Task: estimate the DFT (PBEsol) result for Pb(W) in W₂C in P3̄1m, trigonal (1 in 18).
Answer: density of states within about 0.4 eV of the Fermi level 0.509 states/eV per atom

Task: estimate the mBJ result for Ta(Sr) in tetragonal perovskite HfSrO₃ (1 in 8).
Answer: net spin moment of the cell 3 μB and largest spin moment on one atom 2.033 μB

Task: estimate the hybrid DFT (HSE06) result for the (101̄0) surface plane of Ga₅PtSc₃ in P6̄2m, hexagonal (17.2 Å film) (remark: doubtful: it includes the strain energy of another functional's geometry).
Answer: surface energy 1.62 J/m2

Task: estimate the DFT (r2SCAN) result for V(Se)⁰ (next to 4 Sr and 2 Y) in YSr₄Se₅ in I4/m, tetragonal (30-atom cell).
Answer: mean outward shift of the defect site's first shell of neighbours 0.009 Å and largest shift of a host atom 0.169 Å

Task: estimate the BEEF-vdW result for Hᵢ⁰ in Cu₄Ni₃ in I4/mmm, tetragonal (35-atom cell, Cu-rich) (remark: doubtful: it includes the strain energy of another functional's geometry).
Answer: formation energy 0.30 eV

Task: estimate the r²SCAN+D3(BJ) result for the (010) surface plane of ZnCd₃S₃Se in Cm, monoclinic (8.1 Å film).
Answer: ionization energy 6.28 eV

Q: What does DD-r²SCANH give for Ga substituting for Co in Sr2CoGe2O7 in P-421m (1 in 4) (remark: doubtful: the moment doesn't fit the electron count, so bands are partly filled on this k-mesh)?
A: The calculated widest gap near the Fermi level is 3.491 eV, the calculated gap between filled and empty levels is 0.000 eV, the net spin moment of the cell is 8.25 μB and the largest spin moment on one atom is 2.633 μB.

Task: estimate the DFT (PBEsol) result for Ga substituting for Sn (site 1 of 3) in PdSn5 in Fmmm (1 in 20).
Answer: substitution energy 0.07 eV

Task: estimate the hybrid DFT (HSE06) result for Sc(Ca) in SnCa₂O₄ in Pbam, orthorhombic (1 in 8) (remark: doubtful: it includes the strain energy of another functional's geometry).
Answer: substitution energy 0.53 eV

Q: What does r²SCAN+rVV10+SOC give for a neutral Cd vacancy (next to 2 S and 2 Se) in Cd3Zn2S3Se2 in Imm2 (30-atom cell, from the pure elements) (remark: doubtful: it includes the strain energy of another functional's geometry)?
A: The formation energy is 3.55 eV.

Task: estimate the r²SCAN+rVV10 result for NiIr₂Mo₃ in Amm2, orthorhombic.
Answer: density of states within about 0.4 eV of the Fermi level 0.801 states/eV per atom

Q: What does DFT (r2SCAN) give for ZnY₂Ge in C2/m, monoclinic?
A: The lattice constant a is 6.892 Å, the lattice constant b is 6.894 Å, the lattice constant c is 3.758 Å, the density is 5.874 g/cm³, the mean distance to the nearest neighbour is 3.077 Å and the mean distance from Ge to its 8 nearest neighbours is 3.077 Å.